Calculated properties

Calculations on gaseous GaMe2(iPr-amd) (name: (N,N'-diisopropylacetamidinato)dimethylgallium) with ωB97M-V//ωB97X-D3(BJ) yield a N(2p) character of the hole left by vertical ionisation of 86 %, a C(2p) character of the hole left by vertical ionisation of 8 % and an RMS radius of the orbital vacated by vertical ionization of 1.9 Å.